Within GGA-PBE, Mg2NbNi3Sb3 (space group P3m1) is found to have a crystallographic density D_x of 6.79 g cm⁻³, a cohesive energy of 3.97 eV atom⁻¹ and a density of states at the Fermi energy of 0.52 per eV per atom. Measurements on FeAsO4 (monoclinic, P21/c) find a density of 4.32 g/cm³ (single crystal, specific gravity). FeAsO4 (space group I41md) was studied in r2SCAN+U, where its crystallographic density D_x equals 5.47 g cm⁻³ and its formation energy with respect to competing phases equals 61 meV atom⁻¹. Within r²SCAN, LuThPt2 (space group Fm-3m) is found to have a crystallographic density D_x of 14.96 g cm⁻³, a cohesive energy of 6.57 eV atom⁻¹ and a density of states at the Fermi energy of 0.794 per eV per atom. Within r²SCAN, F6InLiRb2 (space group Fm-3m) is found to have a crystallographic density D_x of 4.59 g cm⁻³, a formation energy with respect to competing phases of -24 meV atom⁻¹ and a cohesive energy of 4.10 eV atom⁻¹. When PbS3Sn (Pnma) is measured, the density is 5.96 g/cm³ (orthorhombic). Within r2SCAN+rVV10, suredaite (PbS3Sn) is found to have a crystallographic density D_x of 5.96 g cm⁻³, a formation energy with respect to competing phases of -17 meV atom⁻¹ and a cohesive energy of 3.76 eV atom⁻¹. Mg5Ni2O8 (space group Immm) was studied in r2SCAN+U, where its crystallographic density D_x equals 4.23 g cm⁻³ and its formation energy with respect to competing phases equals -5 meV atom⁻¹. Within r2SCAN+rVV10, BeAl2Te4 (space group I-4) is found to have a crystallographic density D_x of 4.74 g cm⁻³, a formation energy with respect to competing phases of -5 meV atom⁻¹ and a cohesive energy of 3.57 eV atom⁻¹. O10Pb2S4 (space group C2) was studied in GGA-PBE, where its crystallographic density D_x equals 4.34 g cm⁻³, its formation energy with respect to competing phases equals 50 meV atom⁻¹ and its cohesive energy equals 4.31 eV atom⁻¹. As2NaNbO8 (space group C2/m) was studied in r2SCAN+rVV10, where its crystallographic density D_x equals 4.09 g cm⁻³ and its cohesive energy equals 4.98 eV atom⁻¹. Within r²SCAN, In7Pt2Sm (space group I4/mmm) is found to have a crystallographic density D_x of 9.66 g cm⁻³, a formation energy with respect to competing phases of -14 meV atom⁻¹ and a density of states at the Fermi energy of 0.27 per eV per atom. BaI8 (space group Cmme) was studied in GGA-PBE, where its crystallographic density D_x equals 2.83 g cm⁻³ and its cohesive energy equals 1.98 eV atom⁻¹. Within r2SCAN+rVV10, FNTi (space group Imma) is found to have a crystallographic density D_x of 3.62 g cm⁻³, a formation energy with respect to competing phases of 175 meV atom⁻¹ and a cohesive energy of 5.93 eV atom⁻¹. Within GGA-PBE, Fe2RbS3 (space group Cmcm) is found to have a crystallographic density D_x of 3.36 g cm⁻³, a formation energy with respect to competing phases of -24 meV atom⁻¹ and a cohesive energy of 4.07 eV atom⁻¹. Bi2BrI (space group C2/m) was studied in r2SCAN+D4, where its crystallographic density D_x equals 6.66 g cm⁻³ and its formation energy with respect to competing phases equals 17 meV atom⁻¹. Ag2Li3O10Tl5 (space group C2/m) was studied in r²SCAN, where its crystallographic density D_x equals 9.06 g cm⁻³, its cohesive energy equals 3.39 eV atom⁻¹ and its density of states at the Fermi energy equals 0.06 per eV per atom. ClIrTh (space group P4/nmm) was studied in r2SCAN+rVV10, where its crystallographic density D_x equals 11.05 g cm⁻³, its cohesive energy equals 6.58 eV atom⁻¹ and its density of states at the Fermi energy equals 0.469 per eV per atom. In the lab, CoZr3 (PuBr3 (BRe3) type, Cmcm) shows a density of 7.07 g/cm³. Within r²SCAN, CoZr3 (space group Cmcm) (without spin polarization) is found to have a crystallographic density D_x of 6.97 g cm⁻³, a cohesive energy of 5.58 eV atom⁻¹ and a density of states at the Fermi energy of 1.27 per eV per atom. O6OsPb2Y (space group C2/m) was studied in r²SCAN, where its crystallographic density D_x equals 9.35 g cm⁻³ and its cohesive energy equals 5.37 eV atom⁻¹. Within r2SCAN+U, Fe2KO5Sb (space group C2/c) is found to have a crystallographic density D_x of 4.27 g cm⁻³ and a formation energy with respect to competing phases of 78 meV atom⁻¹. Within GGA-PBE, Ga5Rh4Ru (space group C2/m) is found to have a crystallographic density D_x of 10.28 g cm⁻³, a formation energy with respect to competing phases of -17 meV atom⁻¹, a cohesive energy of 4.90 eV atom⁻¹ and a density of states at the Fermi energy of 0.22 per eV per atom. Within r²SCAN, AlOsRuSc6 (space group Immm) is found to have a crystallographic density D_x of 5.20 g cm⁻³, a cohesive energy of 5.08 eV atom⁻¹ and a density of states at the Fermi energy of 0.73 per eV per atom. Li5Cu3Re8O32 (space group P2/m) was studied in r²SCAN, where its crystallographic density D_x equals 5.75 g cm⁻³, its formation energy with respect to competing phases equals 13 meV atom⁻¹ and its cohesive energy equals 5.33 eV atom⁻¹. Within r2SCAN+U, WCl3 (space group P63/mcm) is found to have a crystallographic density D_x of 4.35 g cm⁻³. Within r²SCAN, AlFeRh2 (space group Fm-3m) is found to have a crystallographic density D_x of 8.99 g cm⁻³, a formation energy with respect to competing phases of -14 meV atom⁻¹, a cohesive energy of 5.51 eV atom⁻¹ and a density of states at the Fermi energy of 0.95 per eV per atom.